{"formula": "AgZnF6", "sg": "R-3", "xc": "r²SCAN", "per-axis rms displacement of Ag atoms from equilibrium at 0 K [Å]": 0.035, "per-axis rms displacement of Zn atoms from equilibrium at 0 K [Å]": 0.043, "per-axis rms displacement of F atoms from equilibrium at 0 K [Å]": 0.067}
{"formula": "Sr3Ge2O7", "sg": "I4/mmm", "xc": "r²SCAN", "per-axis rms displacement of Sr atoms from equilibrium at 0 K [Å]": 0.037, "per-axis rms displacement of Ge atoms from equilibrium at 0 K [Å]": 0.032, "per-axis rms displacement of O atoms from equilibrium at 0 K [Å]": 0.056}
{"formula": "rhenium gallium silicide ReGaSi", "sg": "P4/nmm", "xc": "r²SCAN", "per-axis rms displacement of Re atoms from equilibrium at 0 K [Å]": 0.025, "per-axis rms displacement of Ga atoms from equilibrium at 0 K [Å]": 0.038, "per-axis rms displacement of Si atoms from equilibrium at 0 K [Å]": 0.043}
{"formula": "Y₂Ru₂O₇ pyrochlore", "xc": "r²SCAN", "per-axis rms displacement of Y atoms from equilibrium at 0 K [Å]": 0.037, "per-axis rms displacement of Ru atoms from equilibrium at 0 K [Å]": 0.029, "per-axis rms displacement of O atoms from equilibrium at 0 K [Å]": 0.053}
{"formula": "copper tungsten telluride Cu₂WTe₄", "sg": "P-42m", "xc": "r2SCAN+rVV10", "per-axis rms displacement of Cu atoms from equilibrium at 0 K [Å]": 0.049, "per-axis rms displacement of W atoms from equilibrium at 0 K [Å]": 0.032, "per-axis rms displacement of Te atoms from equilibrium at 0 K [Å]": 0.041}
{"formula": "sodium palladium selenide Na₂PdSe₂", "sg": "Cmc2₁", "xc": "r²SCAN", "per-axis rms displacement of Na atoms from equilibrium at 0 K [Å]": 0.076, "per-axis rms displacement of Pd atoms from equilibrium at 0 K [Å]": 0.039, "per-axis rms displacement of Se atoms from equilibrium at 0 K [Å]": 0.045}
{"formula": "YbClF", "sg": "P4/nmm", "xc": "r²SCAN", "per-axis rms displacement of Yb atoms from equilibrium at 0 K [Å]": 0.035, "per-axis rms displacement of Cl atoms from equilibrium at 0 K [Å]": 0.055, "per-axis rms displacement of F atoms from equilibrium at 0 K [Å]": 0.060}
{"formula": "BiCuZrS4", "sg": "Imma", "xc": "r²SCAN", "per-axis rms displacement of Bi atoms from equilibrium at 0 K [Å]": 0.036, "per-axis rms displacement of Cu atoms from equilibrium at 0 K [Å]": 0.054, "per-axis rms displacement of Zr atoms from equilibrium at 0 K [Å]": 0.041, "per-axis rms displacement of S atoms from equilibrium at 0 K [Å]": 0.051}
{"formula": "FeO", "sg": "C2/c", "xc": "r2SCAN+U", "per-axis rms displacement of Fe atoms from equilibrium at 0 K [Å]": 0.042, "per-axis rms displacement of O atoms from equilibrium at 0 K [Å]": 0.056}
{"formula": "manganese titanium sulfide Mn₂TiS₄", "sg": "Imma", "xc": "r²SCAN", "per-axis rms displacement of Mn atoms from equilibrium at 0 K [Å]": 0.050, "per-axis rms displacement of Ti atoms from equilibrium at 0 K [Å]": 0.052, "per-axis rms displacement of S atoms from equilibrium at 0 K [Å]": 0.053}
{"formula": "sodalite-type Sr₄Al₆O₁₂Te", "xc": "r²SCAN", "per-axis rms displacement of Sr atoms from equilibrium at 0 K [Å]": 0.045, "per-axis rms displacement of Al atoms from equilibrium at 0 K [Å]": 0.043, "per-axis rms displacement of O atoms from equilibrium at 0 K [Å]": 0.061, "per-axis rms displacement of Te atoms from equilibrium at 0 K [Å]": 0.049}
{"formula": "cesium protactinium chloride Cs₂PaCl₆", "sg": "Fm-3m", "xc": "r2SCAN+rVV10", "per-axis rms displacement of Cs atoms from equilibrium at 0 K [Å]": 0.053, "per-axis rms displacement of Pa atoms from equilibrium at 0 K [Å]": 0.038, "per-axis rms displacement of Cl atoms from equilibrium at 0 K [Å]": 0.070}
{"formula": "europium copper phosphide Eu₂Cu₆P₅", "sg": "I4/mmm", "xc": "r²SCAN", "per-axis rms displacement of Eu atoms from equilibrium at 0 K [Å]": 0.034, "per-axis rms displacement of Cu atoms from equilibrium at 0 K [Å]": 0.051, "per-axis rms displacement of P atoms from equilibrium at 0 K [Å]": 0.049}
{"formula": "Cu₂CdSiTe₂Se₂", "sg": "Fmm2", "xc": "r2SCAN+rVV10", "per-axis rms displacement of Cu atoms from equilibrium at 0 K [Å]": 0.054, "per-axis rms displacement of Cd atoms from equilibrium at 0 K [Å]": 0.047, "per-axis rms displacement of Si atoms from equilibrium at 0 K [Å]": 0.050, "per-axis rms displacement of Te atoms from equilibrium at 0 K [Å]": 0.039, "per-axis rms displacement of Se atoms from equilibrium at 0 K [Å]": 0.044}
{"formula": "zinc manganese fluoride ZnMn₂F₆", "sg": "P4₂/mnm", "xc": "r2SCAN+U", "per-axis rms displacement of Zn atoms from equilibrium at 0 K [Å]": 0.043, "per-axis rms displacement of Mn atoms from equilibrium at 0 K [Å]": 0.045, "per-axis rms displacement of F atoms from equilibrium at 0 K [Å]": 0.066}
{"formula": "SrPdCd2", "sg": "Cmcm", "xc": "r²SCAN", "per-axis rms displacement of Sr atoms from equilibrium at 0 K [Å]": 0.046, "per-axis rms displacement of Pd atoms from equilibrium at 0 K [Å]": 0.043, "per-axis rms displacement of Cd atoms from equilibrium at 0 K [Å]": 0.044}
{"formula": "CoRhAsO₆", "sg": "P-31c", "xc": "r2SCAN+U", "per-axis rms displacement of Co atoms from equilibrium at 0 K [Å]": 0.041, "per-axis rms displacement of Rh atoms from equilibrium at 0 K [Å]": 0.029, "per-axis rms displacement of As atoms from equilibrium at 0 K [Å]": 0.033, "per-axis rms displacement of O atoms from equilibrium at 0 K [Å]": 0.051}
{"formula": "EuCdB₅O₁₀", "sg": "P2₁/c", "xc": "r²SCAN", "per-axis rms displacement of Eu atoms from equilibrium at 0 K [Å]": 0.033, "per-axis rms displacement of Cd atoms from equilibrium at 0 K [Å]": 0.037, "per-axis rms displacement of B atoms from equilibrium at 0 K [Å]": 0.050, "per-axis rms displacement of O atoms from equilibrium at 0 K [Å]": 0.053}
{"formula": "intermetallic Sm₂MnGa₆", "sg": "Fm-3m", "xc": "r²SCAN", "per-axis rms displacement of Sm atoms from equilibrium at 0 K [Å]": 0.034, "per-axis rms displacement of Mn atoms from equilibrium at 0 K [Å]": 0.043, "per-axis rms displacement of Ga atoms from equilibrium at 0 K [Å]": 0.043}
{"formula": "LiInP₂O₇", "sg": "P2₁", "xc": "r²SCAN", "per-axis rms displacement of Li atoms from equilibrium at 0 K [Å]": 0.088, "per-axis rms displacement of In atoms from equilibrium at 0 K [Å]": 0.034, "per-axis rms displacement of P atoms from equilibrium at 0 K [Å]": 0.041, "per-axis rms displacement of O atoms from equilibrium at 0 K [Å]": 0.060}
{"formula": "CaLa₄Si₃O₁₃", "sg": "P6₃", "xc": "r²SCAN", "per-axis rms displacement of Ca atoms from equilibrium at 0 K [Å]": 0.049, "per-axis rms displacement of La atoms from equilibrium at 0 K [Å]": 0.033, "per-axis rms displacement of Si atoms from equilibrium at 0 K [Å]": 0.041, "per-axis rms displacement of O atoms from equilibrium at 0 K [Å]": 0.060}
{"formula": "titanium selenide Ti₃Se", "sg": "Cmcm", "xc": "r²SCAN", "per-axis rms displacement of Ti atoms from equilibrium at 0 K [Å]": 0.043, "per-axis rms displacement of Se atoms from equilibrium at 0 K [Å]": 0.036}
{"formula": "Ag₂SO₄", "sg": "I-42m", "xc": "r²SCAN", "per-axis rms displacement of Ag atoms from equilibrium at 0 K [Å]": 0.051, "per-axis rms displacement of S atoms from equilibrium at 0 K [Å]": 0.050, "per-axis rms displacement of O atoms from equilibrium at 0 K [Å]": 0.076}
{"formula": "CaCO₃", "sg": "P321", "xc": "r²SCAN", "per-axis rms displacement of Ca atoms from equilibrium at 0 K [Å]": 0.051, "per-axis rms displacement of C atoms from equilibrium at 0 K [Å]": 0.055, "per-axis rms displacement of O atoms from equilibrium at 0 K [Å]": 0.069}